DFT results

[GGA-PBEsol] tetragonal Ti2FeIr2CuGa2 (I-4): density = 11.44 g cm⁻³, average nearest-neighbor distance ⟨dNN⟩ = 2.538 Å, lattice constant a = 5.860 Å, c = 12.49 Å
[r²SCAN] tetragonal Y5LiIn4 (P4/mmm): formation energy = -0.50 eV/atom
[SevenNet-0 (machine-learned potential)] rhombohedral Ga7P6Sb (R3m): volume = 21.9 Å^3/atom
[HSE] tetragonal PuRh2Si2 (I4/mmm), +3% biaxial strain in the (100) plane, other dimensions held (remark: not the ground state): average DOS within approximately ±0.2 eV of the Fermi level = 0.306 states/eV per atom, spin polarization near the Fermi level = -1.63 %, largest atomic spin magnetic moment = 4.923 μ_B
[PET-OMat-S (machine-learned potential)] Ta7Mo (R-3m), +3.6% uniaxial strain along [1-100], other dimensions held: strain energy per atom = 16.30 meV per atom, uniaxial tensile stress (negative in compression) = 7.894 GPa
[r²SCAN] WGe2 (I4/mmm): calculated energy band gap = 0.00 eV
[HSE] trigonal SrSbAsO6 (P312), +1.5% shear strain between [1-100] and [0001]: calculated min. direct gap = 5.169 eV, median of the optical transition energies = 11.94 eV
[TASK] CdSiP2 (I-42d), +0.75% biaxial strain in the (001) plane: me* = 0.36 m_e
[GGA-PBEsol] tetragonal USn3 (P4/mmm), +3% biaxial strain in the (110) plane: lattice constant a = 4.592 Å, c = 4.678 Å, density = 10.01 g cm⁻³, average nearest-neighbor distance ⟨dNN⟩ = 3.171 Å, shortest center-to-vertex distance in the Sn coordination polyhedron = 3.171 Å, first-shell Sn bond distance (max.) = 3.321 Å [experiment: unstrained USn3 (L12, Pm-3m): density 9.95 g/cm³]
[PET-OMat-S (machine-learned potential)] UCoGa5 (P4/mmm), +2% uniaxial strain along [001] (remark: without LO-TO splitting): ω_max(Γ) = 243 cm⁻¹
[MN15-L] tetragonal In5H9 (I4mm): average DOS within approximately ±0.4 eV of the Fermi level = 0.188 states/eV per atom
[MACE-MPA-0 (machine-learned potential)] Ti10Mn8FeCu (I4/mmm): formation energy = -0.29 eV/atom
[r²SCAN] cubic Nb7Ru (Im-3m): volume = 17.3 Å^3/atom
[PBEsol+SOC] orthorhombic NiPd3 (Cmmm): magnetization M = 0.41 μB per atom
[GGA-PBEsol] tetragonal YMn2Co2 (I4/mmm) (remark: doubtful): volume = 14.5 Å^3/atom
[GGA-PBEsol] rhombohedral Sr2CuO2I (R-3m): lowest q = 0 optical phonon frequency ν_opt (minus sign if imaginary) = 54.30 cm⁻¹, average ε∞ = 4.220, mean long-wavelength refractive index = 2.054, signed birefringence (nε − nω) = -0.055
[r²SCAN] CdPtF6 (P-31c): density = 6.369 g cm⁻³, average nearest-neighbor distance ⟨dNN⟩ = 1.979 Å, lattice constant a = 5.077 Å, c = 9.847 Å, Cd-site bond length averaged over the 6 nearest neighbours = 2.232 Å [experiment: CdPtF6 (LiSbF6 type, R-3): density 6.28 g/cm³ (powder)]
[DFT-LDA] Fe3C (P6322), -2.25% biaxial strain in the (0001) plane: calculated energy band gap = 0.00 eV [experiment: unstrained Fe3C (Pnma): band gap 0 eV (a metal, no gap)]
[r²SCAN+rVV10] monoclinic SnZn7Se4Te4 (Pm): average DOS within approximately ±0.4 eV of the Fermi level = 0.151 states/eV per atom
[PBEsol+SOC] rhombohedral Y3Fe2Co6Ni (R-3m): average DOS within approximately ±0.4 eV of the Fermi level = 1.252 states/eV per atom, largest atomic spin magnetic moment = 2.451 μ_B, largest magnitude of the atomic orbital moment μL = 0.095 μ_B
[WC] orthorhombic Cu4Sc4Se7S (Imm2) (remark: doubtful: it includes the strain energy of another functional's geometry): formation energy = -0.97 eV/atom
[OFR2] TaMo (Fd-3m), on the lattice of WMo: average DOS within approximately ±0.2 eV of the Fermi level = 0.646 states/eV per atom
[DFT-LDA] Cu2In2Te3S (C2), +2.4% uniaxial strain along [001], other dimensions held (remark: doubtful: the gap is so narrow that the bands may be crossed or inverted): calculated energy band gap = 0.06 eV
[SevenNet-l3i5 (machine-learned potential)] BaNbAs2 (P63/mmc) (remark: without LO-TO splitting): ω_max(Γ) = 199 cm⁻¹
[SevenNet-0 (machine-learned potential)] La4Ni8AgAuSb6 (I-42m): volume = 20.0 Å^3/atom
[GGA-PBEsol] K2UO4 (I4/mmm) (remark: doubtful): mh* (harmonic average over directions) = 4.131 m_e
[AM05] trigonal Mg3Cd3Se4Te2 (P3m1): me* = 0.12 m_e
[HSE] rhombohedral LiAuH2 (R-3m): volume = 10.8 Å^3/atom
[GGA-PBEsol] rhombohedral BaCuF6 (R-3m) (remark: doubtful): magnetization M = 0.12 μB per atom
[SevenNet-l3i5 (machine-learned potential)] orthorhombic Ag3SCl2 (Immm) (remark: doubtful: it relaxed to a cell whose proportions differ from the given one's by over 8%): lowest q = 0 optical phonon frequency ν_opt (minus sign if imaginary) = 35.98 cm⁻¹
[r²SCAN] trigonal Co2Ga2Ge (P-3m1), -2% biaxial strain in the (0001) plane: average DOS within approximately ±0.2 eV of the Fermi level = 0.583 states/eV per atom, half-trace of the in-plane stress tensor (compression negative) = -7.110 GPa
[r²SCAN] cubic Pt7Sb (Fm-3m): volume = 15.9 Å^3/atom